With MACE-MPA-0 (machine-learned potential), we obtain for ScInAl$_2$O$_6$ (R3) a VRH shear modulus G of 90.41 GPa, an E$_{VRH}$ of 234.0 GPa, an elastic stiffness constant C$_{11}$ of 328.6 GPa, an elastic stiffness constant C$_{12}$ of 141.3 GPa, an elastic stiffness constant C$_{13}$ of 110.3 GPa and an elastic stiffness constant C$_{33}$ of 325.9 GPa.

With DFT-PBE, we obtain for a (001) thin film of Cu$_3$Al$_2$ (t$_{film}$ ≈ 10 Å, surface ∥ parent {103}_tet, Sn replacing the outermost Al) (remark: doubtful) a density of electronic states g(E) within roughly 0.2 eV on either side of the Fermi level of 0.294 states/eV per atom.

Calculations on a nanosheet of Sn$_4$Se$_5$S$_3$ (Cm) (1L) with MACE-MPA-0+D3(BJ) (machine-learned potential) yield a formation energy of -0.37 eV/atom.

Calculations on a nanosheet of HfZrSe$_4$ (C2/m) (1L) with PBE+D3(BJ) yield a cleavage energy E$_{cl}$ of 0.44 J m-2.

With r2SCAN+D3(BJ)-ATM, we obtain for Ga$_{Sn}$ in SnSbPS$_6$ (R3) (1 in every 4 substituted) (remark: doubtful) a net magnetic moment of the simulation cell (spin only) of 0.314 Bohr magnetons and a maximum spin magnetic moment on a single atom of 0.015 Bohr magnetons.

With DFT (r2SCAN), we obtain for the (110) surface of zinc-blende GaP (F-43m) (3.9 Å film) a conduction band minimum below the vacuum level of 3.67 eV. In the lab, it shows an electron affinity of 3.45 eV (single crystal, (110) face, cleaved surface, approximate preliminary value, photoemission).

With HSE06@PBE, we obtain for the AlBN$_2$(11$\bar{2}$0) surface (P3m1) (thickness t = 4.3 Å) a conduction band minimum below the vacuum level of 2.65 eV.

Calculations on the (100) surface of Ga2Al3Sb5 (C2) (9.7 Å film) with DFT-PBEsol yield a valence band maximum below the vacuum level of 4.62 eV.

With hybrid DFT (HSE06), we obtain for Bi$_{Se}$ in a sheet of WSSe (14.3% Bi substitution) (remark: doubtful) a conduction band minimum below the vacuum level of 4.63 eV.

Calculations on Sn$_{V}$ in alpha-V$_2$O$_5$ (Pmmn) (12.5% Sn substitution) with optB86b-vdW yield a calculated largest energy gap near the Fermi level of 0.580 eV and a calculated highest occupied to lowest unoccupied eigenvalue gap of 0.269 eV. In experiments on undoped V2O5 (orthorhombic, Pmmn), the optical gap is 2.2 eV (single crystal, optical absorption edge).

Calculations on a sheet of TaSnSe4 (P2/m) (2 layers) with optB88-vdW yield a density of electronic states g(E) within roughly 0.2 eV on either side of the Fermi level of 0.408 states/eV per atom.

With DFT (r2SCAN), we obtain for the RbAlO$_2$(0 1 0) surface (Pna2$_1$) (thickness t = 11.9 Å) a valence band maximum below the vacuum level of 4.76 eV.